Simulation summary

At the SCAN+rVV10 level, the (110) face of V2Sn (I4/mmm) (11.4 Å slab) shows a workfunction of 4.64 eV.
At the r²SCAN level, a neutral Si vacancy defect (VSi) (next to 2 Si and 2 Te) in a sheet of Si2Te (24-atom supercell) (remark: doubtful) shows a workfunction of 4.18 eV.
At the LDA level, the (100) face of ScRhAu2 (I4/mmm) (5.8 Å slab) shows a workfunction of 4.83 eV.
At the HSE03 level, the (10-10) face of Mg5Bi (R32) (4.8 Å slab) shows a workfunction of 3.57 eV.